Computed values

CdZn3S4 (P-43m), neutral Cd-on-Zn antisite, 32-atom cell, from the pure elements by DFT (LDA) (remark: doubtful: it includes the strain energy of another functional's geometry) => formation enthalpy 0.09 eV
BaSi6 (barium silicide) (Cmcm) by DFT (LDA) => near-Fermi-level density of states (DOS, window half-width ≈ 0.4 eV) 0.306 states/eV per atom
PtPdSi (platinum palladium silicide) (I-4m2), (100)-oriented surface, 12.1 Å thick film by r2SCAN+rVV10 => workfunction 5.09 eV
RuNiGeSi(100) slab (P21), 4.7 Å thick film by DFT (r2SCAN) => specific surface energy 1.57 J/m²
Mn-Zn compound MnZn (Pm-3m), neutral zinc-on-manganese antisite defect, 32-atom supercell, Zn-rich conditions by DFT (PBEsol) => formation enthalpy 0.19 eV
zinc-blende GaAs(110) slab (F-43m), 10.2 Å thick film by DFT (PBE) => CBM depth below vacuum 4.08 eV [experiment: electron affinity = 4.07 eV (single crystal, (110) face, photoelectric threshold minus gap)]
MgHgSi2S6 (R3) by DFT (PBEsol) => m_e* 0.43 m0
LuTaO4 (Cmmm) by DFT (r2SCAN) => a 6.858 angstrom, cell parameter along the b axis 7.041 angstrom, c 3.198 angstrom, mass per unit volume 9.031 g/cm³, nearest-neighbor distance averaged over all atoms 2.018 angstrom, average bond length from Ta to its 6 closest atoms 2.011 angstrom [experiment: LuTaO4 (phase not stated): density = 9.75 g/cm³]
BiAs (bismuth arsenide) (C2/m), (100)-oriented surface, 7.2 Å thick film by DFT (PBE) => near-Fermi-level density of states (DOS, window half-width ≈ 0.2 eV) 0.229 states/eV per atom
V5Si3 (vanadium silicide) (P63/mcm), neutral silicon-site vacancy, 32 atoms per supercell by DFT (PBE) => mean outward NN displacement Δr around the defect -0.050 angstrom, maximum atomic displacement in the host lattice 0.303 angstrom
BiNbC2 (bismuth niobium carbide) (R3m), two-dimensional crystal, 1L nanosheet by HSE06@PBE (remark: doubtful) => E_vac − E_VBM 6.07 eV
wurtzite GaSb(11-20) slab (P63mc), 4.3 Å thick film by revPBE+D3(BJ) (remark: doubtful: it includes the strain energy of another functional's geometry) => specific surface energy 0.65 J/m²
Pt5S2Se8 (P-3m1), neutral Se interstitial, 45-atom cell by r2SCAN+rVV10 => near-Fermi-level density of states (DOS, window half-width ≈ 0.4 eV) 0.197 states/eV per atom
Ni12AlGeSi2 (I4/mmm) by SCAN (remark: doubtful: it includes the strain energy of another functional's geometry) => formation enthalpy -0.41 eV per atom
GeSi2 (P-1) by HSE06@PBE => theoretical max. energy gap near E_F 1.080 eV, theoretical electronic gap between occupied and empty levels 1.080 eV
Ga3NPAs (P3m1), sulfur substituting for phosphorus, 1 out of 4 by PET-MAD-S 1.6 (machine-learned potential) => ΔE_sub -0.43 eV
AgBiS2 (silver bismuth sulfide) (R-3m), (11-20)-oriented surface, 6.0 Å thick film by DFT (PBE) => workfunction 4.42 eV
wurtzite HgS (P63mc), (10-10) surface, 10.8 Å film by DFT (r2SCAN) => CBM depth below vacuum 5.04 eV
Ga2Al3As5 (gallium aluminum arsenide), (100) slab, ~8 Å thick ({110} of the parent cubic lattice), outermost As replaced by Sb by DFT (PBE) => CBM depth below vacuum 3.99 eV
Ti4CN3 (P4/mmm), neutral nitrogen-site vacancy (site 2 of 2), 32-atom supercell, referenced to the pure elements by DFT (PBEsol) => formation enthalpy 2.83 eV
SrCaH4 (Pmc21), (010) surface, 6.9 Å film by DFT (PBEsol) => CBM depth below vacuum 1.21 eV
Co-Al-Fe compound Co2AlFe (P4/mmm) by DFT (PBE) => cell volume per atom 11.6 Å³/atom
Ni5Cu (Cm) by EAM (force field) => bulk modulus B 152 GPa
Ti-Ag-Cu compound Ti2AgCu (P4mm), (110)-oriented surface, 6.7 Å thick film by DFT (LDA) => near-Fermi-level density of states (DOS, window half-width ≈ 0.2 eV) 1.132 states/eV per atom
MoSi2-type FeAl2 (I4/mmm), neutral hydrogen interstitial, 27 atoms per supercell by DFT (PBEsol) => maximum atomic displacement in the host lattice 0.207 angstrom
α-AlF3, silicon substituting for aluminum, 1 out of 8 by HSE06@PBE => theoretical max. energy gap near E_F 7.138 eV, theoretical electronic gap between occupied and empty levels 1.492 eV, net magnetic moment of the simulation cell (spin only) 1 μB, highest spin moment of any atom 0.413 μB [experiment: undoped AlF3 (R-3c): band gap = 11.0 eV (approximate value)]
Zr-Nb-Zn compound ZrNbZn2 (Amm2), (010)-oriented surface, 6.3 Å thick film by DFT (PBE) => nearest-neighbor distance averaged over all atoms 2.627 angstrom, separation of the film's two opposite outermost atomic planes 4.978 angstrom, shortest interatomic contact 2.476 angstrom
BaPbS2O8 (Pmc21) by DFT (PBE) => a 5.581 angstrom, cell parameter along the b axis 7.239 angstrom, c 8.840 angstrom
Cu-Al compound CuAl3 (C2/m) by PW91 => near-Fermi-level density of states (DOS, window half-width ≈ 0.2 eV) 0.347 states/eV per atom, mean Fermi speed 11.10 10⁵ m/s
Nb-Ti compound NbTi (Cmmm), (100)-oriented surface, 4.8 Å thick film by DFT (LDA) (remark: doubtful: it includes the strain energy of another functional's geometry) => specific surface energy 2.34 J/m²
wurtzite ZnSe(11-20) slab (P63mc), 6.0 Å thick film by DFT (PBEsol) => E_vac − E_VBM 5.92 eV [experiment: ZnSe (F-43m): ionisation energy = 6.82 eV (vacuum-cleaved surface)]
NbSi3C4 (P3m1) by DFT (LDA) => near-Fermi-level density of states (DOS, window half-width ≈ 0.4 eV) 0.256 states/eV per atom